Q: What does DFT-r2SCAN give for an O atom (bonded to 2 Ga and 1 Zn; 2.82 Å from the defect) (the lower in shift of 2 such) at an O vacancy (charge 0; the missing O was bonded to 1 In, 1 Ga and 1 Zn; nearest metals Ga at 1.5 Å, In at 1.9 Å, Zn at 2.2 Å, Ga at 3.3 Å and Ga at 3.4 Å) in low-density a-InGaZnO4 model with ρ = 4.75 g·cm⁻³ (remark: not checked against measurements; a learned potential made the glass; with the core hole its sign may differ)?
A: The initial-state ΔBE(O 1s) vs. the O mean in the defect-free film is -0.39 eV and the O 1s binding energy shift in the initial-state approximation, relative to the same atom without the defect is -0.11 eV.